At the PET-OMat-S (machine-learned potential) level, B3 beryllium selenide ((001) biaxial strain, ε = +1%) shows a volume of 17.6 Å³ per atom.

At the PET-OMAD-S+D3(BJ) (machine-learned potential) level, rock-salt BaO [Fm-3m] (-0.5% biaxial strain in the (110) plane) shows a volume of 20.2 Å³ per atom.

At the PET-OMat-S (machine-learned potential) level, Ir2CuGa intermetallic [Fm-3m] (remark: without LO-TO splitting) shows a highest zone-center phonon frequency of 220 cm⁻¹.

According to r2SCAN, Fe2CoPtNi2 intermetallic [P4mm] has a lattice constant a of 2.594 Å, a lattice constant c of 10.70 Å, a density of 11.15 g/cm³, a mean distance to the nearest neighbour of 2.529 Å, a shortest distance from Fe to its first shell of neighbours of 2.501 Å and a longest distance from Fe to its first shell of neighbours of 2.594 Å.

At the r2SCAN level, ordered Ni5Si0.5Ge0.5 [P-1] (remark: doubtful) shows a volume of 10.7 Å³ per atom.

According to HSE06+D3(BJ), CdSn3O4 [Amm2] (+2% biaxial strain in the (001) plane) has a volume of 16.7 Å³ per atom.

According to r2SCAN, LaAgOSe [P4/nmm] (+2% uniaxial deformation along [001]) has a mean transverse strain of -0.487 %.

According to r2SCAN, copper iridium germanide (Cu3Ir4Ge2) [P-3m1] has a volume of 13.3 Å³ per atom.

According to r2SCAN, beryllium magnesium cadmium telluride (BeMgCd2Te4) [Cm] has a mean electron effective mass of 0.14 electron masses.

At the HSE06 level, Zr2InZn6 intermetallic [P6/mmm] shows a calculated band gap of 0.00 eV.

At the PBEsol level, Rb4H4TeS3 [Cm] shows a formation energy of -0.60 eV per atom.

At the r²SCAN+rVV10 level, In3TeS2 [C2/m] shows a volume of 30.1 Å³ per atom.

At the PBEsol+D3(BJ) level, InGa3AlAs2Sb3 [Cm] (remark: doubtful: the gap is so narrow that the bands may be crossed or inverted) shows a calculated smallest direct gap of 0.042 eV.

According to PBEsol, Ru [Fm-3m] has a highest zone-centre vibration of the computed cell of 155.8 cm⁻¹, a Poisson's ratio (Hill average) of 0.259, a longitudinal speed of sound in a polycrystal of 6.962 km/s, a transverse speed of sound in a polycrystal of 3.973 km/s and an elastic Debye temperature of 553.8 K. In the lab, Ru (hcp, P63/mmc) shows a Poisson's ratio of 0.25 (298 K, annealed), a longitudinal speed of sound of 6534 m/s and a transverse speed of sound of 3740 m/s. In the lab, Ru (hexagonal, P63/mmc) shows a Debye temperature of 600 K.

At the MACE-MPA-0 (machine-learned potential) level, Cd2BeSSe2 [P3m1] shows a bulk modulus of 51 GPa.

At the LAK level, CaAgYZn intermetallic [P4mm] shows a mean Fermi velocity of 4.324 10⁵ m/s.

According to r2SCAN, hafnium vanadium phosphide (HfV3P2) [I4mm] ((110) biaxial strain, ε = -0.75%) has a density of states within about 0.2 eV of the Fermi level of 0.706 states/eV per atom, an energy relative to the unstrained cell of 2.332 meV/atom and a mean in-plane stress, positive in tension of -3.634 GPa.

According to MACE-MPA-0 (machine-learned potential), titanium selenide (Ti3Se) [Cmcm] has a bulk modulus of 139 GPa.

According to HSE06+D3, lead cadmium iodide (Pb2CdI6) [P-31m] (under 6 GPa) has a change in volume of -21.49 %.

At the r²SCAN+SOC level, AgIn2S3I [Cm] shows a formation energy of -0.66 eV per atom.

According to HSE06, yttrium silver gold telluride (Y2AgAuTe) [P-6m2] (under 6 GPa) (remark: without LO-TO splitting) has a highest zone-center phonon frequency of 211 cm⁻¹.

According to HISS, Cs2P2SO5 [Imm2] has a calculated smallest direct gap of 6.281 eV.

According to LDA, Na2LaBiTe3S [Pm] has a volume of 29.5 Å³ per atom.

At the LDA level, Ag8Al intermetallic [I4/mmm] ((110) biaxial strain, ε = +1.5%) shows a density of states within about 0.2 eV of the Fermi level of 0.286 states/eV per atom.